Computed values

| formula | symmetry | functional | remark | ΔHf [eV atom⁻¹] |
|---|---|---|---|---|
| Ge2SSeTe2 | C2 | PBEsol | - | -0.11 |
| tetragonal Ti₂Te | I4/mmm, tetragonal | TM | - | -0.53 |
| monoclinic GaCuBeSe₃ | Cm, monoclinic | PBEsol | - | -0.55 |
| W2IrRh | Cmmm | SCAN | doubtful: it includes the strain energy of another functional's geometry | -0.25 |
| rhombohedral ZnGeSe₂ | R3m, rhombohedral | LDA | - | -0.36 |
| Ta3NbV4Al4 | Pmm2 | BEEF-vdW | - | -0.22 |
| monoclinic ordered Mg₀.₅Zn₀.₅Se₀.₂₅Te₀.₇₅ | Cm, monoclinic | PBEsol | - | -0.67 |
| tetragonal ordered Mg₀.₂₅Zn₀.₂₅Cd₀.₂₅Hg₀.₂₅Se | I4̄, tetragonal | MACE-MPA-0 (machine-learned potential) | - | -0.69 |
| Ba4Ca3ScSb4 | I-42m | r2SCAN | - | -0.97 |
| thoreaulite (Ta₂SnO₆) | - | r2SCAN | - | -2.74 |
| tetragonal Ti₂C | P4₂/mnm, tetragonal | MS-B86bl | - | -0.69 |
| Ba4As2HBr | R-3m | r2SCAN | - | -1.48 |
| orthorhombic CuK₂Cl | Cmcm, orthorhombic | LDA | - | -0.87 |
| NaGaIn2Br6 | R-3 | r2SCAN+SOC | - | -1.09 |
| tetragonal AgZnZr | I4mm, tetragonal | PBEsol | - | -0.15 |
| trigonal GaNbTiC | P3̄m1, trigonal | SCAN+rVV10 | - | -0.76 |
| monoclinic ZnPb₃SeTe₃ | Pm, monoclinic | HSE06 | - | -0.43 |
| monoclinic Sr₄GeTeI₂ | P2/m, monoclinic | PBEsol+D3(BJ) | - | -1.48 |
| tetragonal RuSr₂N₂ | I4/mmm, tetragonal | MACE-MPA-0 (machine-learned potential) | - | -0.50 |
| tetragonal AlRh₂Mo | P4/mmm, tetragonal | SCAN+rVV10 | - | -0.74 |
| orthorhombic ordered AlP₀.₂As₀.₆Sb₀.₂ | Imm2, orthorhombic | r2SCAN | - | -0.55 |
| monoclinic Hg₆S₃SeTe₂ | C2/m, monoclinic | r2SCAN | - | -0.06 |
| Ti4CN3 | R-3m | r2SCAN | - | -1.74 |
| Li2HgGeS2Te2 | C2 | optB88-vdW | - | -0.69 |